Calculated properties

| Crystal | Space group | Case | Method | Remark | Formation energy for EF in the middle of the band gap [eV] |
|---|---|---|---|---|---|
| BaMgO2 | P4/nmm, no. 129 | aluminum incorporated on the magnesium sublattice (Al_Mg), defect formation energy minimized over growth conditions | r2SCAN with HSE06 band edges | - | -1.17 |
| alpha-zinc(II) sulfate | - | zinc self-interstitial (Zn_i), defect formation energy minimized over growth conditions | r2SCAN with HSE06 band edges | further charges may be stable; By its imaginary polar vibration the perfect crystal would distort at 0 K, and these numbers are for the undistorted form | 1.37 |
| HgCd2Se3 | Cc, no. 9 | indium incorporated on the cadmium sublattice (In_Cd), at (0.5, 0.08, 0.5) on Wyckoff site 4a, growth optimized to form this defect | r2SCAN+rVV10 with HSE06 band edges | - | -0.48 |
| anhydrite II (anhydrous calcium sulfate) | - | yttrium incorporated on the calcium sublattice (Y_Ca), defect formation energy minimized over growth conditions | r2SCAN with HSE06 band edges | - | 0.64 |
| In2Ta3Cl9 | C2/m | Ta vacancy, site 8j at 0.13 0.4 0.14, in the growth that favours it most | r2SCAN+rVV10 with HSE06 band edges | further charges may be stable | 2.16 |
| Y2MoO3(SeO3)3 | P-1, no. 2 | hydrogen at an interstitial site (H_i), defect formation energy minimized over growth conditions | r2SCAN with HSE06 band edges | - | 0.69 |
| magnesium metaphosphate | C2/c, no. 15 | oxygen monovacancy (V_O), 8f position, fractional coordinates 0.03, 0.38, 0.4, synthesis conditions most favouring the defect | r2SCAN with HSE06 band edges | further charges may be stable | 1.01 |
| Cd3Te2Se | Cc | N on Te's site, site 4a at 0.38 0.25 0.64, in the growth that favours it most | r2SCAN+rVV10 with HSE06 band edges | - | 2.91 |
| lithium antimony hexafluoride | R-3, no. 148 | fluorine monovacancy (V_F), defect formation energy minimized over growth conditions | r2SCAN with HSE06 band edges | - | 0.86 |
| barium triselenide | P-421m, no. 113 | sulfur incorporated on the selenium sublattice (S_Se), 4e (0.19, 0.69, 0.48), under optimal growth conditions for forming this defect | r2SCAN+rVV10 with HSE06 band edges | - | 0.07 |
| MgZnSe2 | Pna21 | Mg on Zn's site, in the growth that favours it most | r2SCAN+rVV10 with HSE06 band edges | - | 0.01 |
| zinc-blende GeSi | F-43m, no. 216 | tungsten at an interstitial site (W_i), defect formation energy minimized over growth conditions | r2SCAN with HSE06 band edges | - | 4.84 |
| dicopper sulfide | P43212, no. 96 | nitrogen incorporated on the sulfur sublattice (N_S), defect formation energy minimized over growth conditions | r2SCAN with HSE06 band edges | - | 3.12 |
| Bi2MgSe4 | R-3m, no. 166 | hydrogen at an interstitial site (H_i), defect formation energy minimized over growth conditions | r2SCAN+rVV10 with HSE06 band edges | - | 1.46 |
| BaCaMgAsP | Cmc21, no. 36 | lithium incorporated on the magnesium sublattice (Li_Mg), defect formation energy minimized over growth conditions | r2SCAN+rVV10 with HSE06 band edges | - | 0.18 |
| HgCdS2 | Pmn21, no. 31 | sulfur on the cadmium site (S_Cd), defect formation energy minimized over growth conditions | r2SCAN+rVV10 with HSE06 band edges | further charges may be stable | 1.70 |